{"compound": "AlGa3P4S12Se4", "space_group": "P1", "method": "r²SCAN", "average distance from Ga to its 4 nearest neighbors [Å]": 2.331}
{"compound": "rhombohedral Na2LaO6I", "space_group": "R-3, no. 148", "system": "Gd_La defect, 1/7 substitution", "method": "HSE06", "calculated largest eigenvalue gap in the neighborhood of the Fermi level [eV]": 4.406, "calculated HOMO-LUMO energy gap ΔEHL [eV]": 4.406, "M_tot per cell [μB]": 7, "largest atomic spin magnetic moment [μB]": 6.838}
{"compound": "CdZn6Te7", "space_group": "R3m", "system": "neutral Te vacancy (site 3 of 7), 42-atom cell, from the pure elements", "method": "PET-OMAD-S (machine-learned potential)", "defect formation enthalpy ΔHf [eV]": 3.22}
{"compound": "monoclinic Sr3Si2As4", "space_group": "C2/c, no. 15", "system": "(001) slab, film thickness 12.4 Å", "method": "r²SCAN", "calculated minimum direct energy gap [eV]": 1.425}
{"compound": "LiNbO3-type MgTiO3", "space_group": "R3c", "system": "(11-20) surface, 10.1 Å film", "method": "vdW-DF3-opt1", "electron affinity χ [eV]": 4.23}
{"compound": "tetragonal Y2IrNi", "space_group": "P4/mmm, no. 123", "method": "HSE06", "DOS within ~0.4 eV of EF [states/eV per atom]": 0.409}
{"compound": "tetragonal Ag2ZnAsS4", "space_group": "I-4, no. 82", "system": "neutral Ag_As defect, 32-atom supercell, elemental reference states", "method": "r²SCAN", "defect formation enthalpy ΔHf [eV]": -0.10}
{"compound": "monoclinic Bi2S3O12", "space_group": "C2/c, no. 15", "system": "As_O defect (site 1 of 6), 1/24 substitution", "method": "HISS", "calculated HOMO-LUMO energy gap ΔEHL [eV]": 2.873, "M_tot per cell [μB]": 1, "largest atomic spin magnetic moment [μB]": 0.426}
{"compound": "orthorhombic Cd2SnO4", "system": "Se_Cd defect, 1/8 substitution", "method": "LDA", "calculated largest eigenvalue gap in the neighborhood of the Fermi level [eV]": 0.831, "calculated HOMO-LUMO energy gap ΔEHL [eV]": 0.000}
{"compound": "K2PbO2", "space_group": "P-1", "system": "N substituting for O (site 1 of 4), 1 in 16", "method": "HSE06", "calculated largest eigenvalue gap in the neighborhood of the Fermi level [eV]": 2.268, "calculated HOMO-LUMO energy gap ΔEHL [eV]": 2.268, "M_tot per cell [μB]": 1, "largest atomic spin magnetic moment [μB]": 0.783}
{"compound": "tetragonal MnFe5PdNi3", "space_group": "P4mm, no. 99", "method": "PET-OMat-S (machine-learned potential)", "G_Hill [GPa]": 87.06, "Young's modulus E in the Hill approximation [GPa]": 202.2, "second-order elastic constant C11 [GPa]": 246.6, "second-order elastic constant C12 [GPa]": -30.21, "second-order elastic constant C13 [GPa]": 67.26, "second-order elastic constant C33 [GPa]": 202.8}
{"compound": "BaCd", "system": "(110) slab, slab thickness of about 9 Å", "method": "GGA-PBEsol", "lattice parameter a [Å]": 4.148, "unit-cell parameter b [Å]": 5.867, "mean nearest-neighbor separation [Å]": 3.509, "geometric thickness (center to center of the outermost atoms) [Å]": 5.917}